Simulation summary

With ωB97X-D3(BJ), we obtain for the saddle point for the gas-phase SiHCl3 + (CH3)3CNH2 → SiHCl2NHC(CH3)3 + HCl protonolysis reaction (on the S = 0 spin surface) a magnitude of the imaginary frequency of 113 cm-1 and a total Hirshfeld charge on the first reactant's atoms of -0.33 e. Calculations on the transition state of the gas-phase protolysis Ti(N(CH3)2)3Cp + HCOOH → Ti(N(CH3)2)2(HCOO)Cp + HN(CH3)2 (step 2 of 2 on the singlet surface) with ωB97X-D3(BJ) yield a magnitude of the imaginary frequency of 77 cm-1 and a total Hirshfeld charge on the first reactant's atoms of 0.41 e. Calculations on the transition state of the gas-phase oxygen transfer RhH(PF3)3 + N2O → RhH(O)(PF3)3 + N2 (singlet path) with ωB97X-D3(BJ) yield a magnitude of the imaginary frequency of 742 cm-1, a Rh-N distance (additional bond between the two reactants) of 3.93 Å, a Rh-N Mayer bond order (additional bond between the two reactants) of 0.12 and a total Hirshfeld charge on the first reactant's atoms of 0.14 e. Calculations on the transition state of the gas-phase protolysis SiI(CH3)2(N(CH3)2) + HI → SiI2(CH3)(N(CH3)2) + CH4 (on the S = 0 spin surface) with ωB97X-D3(BJ) yield a magnitude of the imaginary frequency of 161 cm-1, a Si-H distance (additional bond between the two reactants) of 1.93 Å, a Si-H Mayer bond order (additional bond between the two reactants) of 0.16 and a total Hirshfeld charge on the first reactant's atoms of 0.48 e.